amorphous SiO2 with a surface OH density of 4.1 nm⁻², O atom (bonded to C and Ti; one of 3 alike) of intact adsorbed Ti(OMe)4, 0.69 nm⁻² coverage / HSE06 ΔSCF on r2SCAN+rVV10 geometries (remark: its lab check passed, but had no case like this; one small patch, and a learned potential made the glass; the surface is metastable, as it has a lower form) / O 1s BE (vs. E_vac of the adsorbate-free surface, one-point calibration to experiment) 537.17 eV / O 1s binding energy shift relative to the substrate peak -1.00 eV
hydroxylated α-Al2O3(0001), with 15.3 bridging OH per nm², O atom (in C8H11O2Si; bonded to C and Si; accepting an H bond from O; one of 2 alike) of the adsorbed product of the step O-H* + SiPh(OMe)3 → O-SiPh(OMe)2* + MeOH, coverage 0.73 per nm² / HSE06 ΔSCF on r2SCAN+rVV10 geometries (remark: its lab check passed, but had no case like this; the product may have lower forms) / O 1s BE (vs. E_vac of the adsorbate-free surface, one-point calibration to experiment) 536.89 eV / O 1s binding energy shift relative to the substrate peak 2.73 eV
pristine (-111) facet of m-HfO2, surface O atom (bonded to 2 Hf, and to Hf of the adsorbate; 0.1 Å above the adsorbate-free surface's top heavy atom) beside intact adsorbed Hf(NMe2)4, 0.76 nm⁻² coverage / r2SCAN ΔSCF on r2SCAN+rVV10 geometries (remark: its lab check passed, but had no case like this) / O 1s BE (vs. E_vac of the adsorbate-free surface, one-point calibration to experiment) 534.81 eV / O 1s binding energy shift relative to the substrate peak -0.67 eV / initial-state contribution to the O 1s core-level shift relative to the substrate peak -0.70 eV / final-state component of the O 1s CLS (referenced to the substrate line) 0.03 eV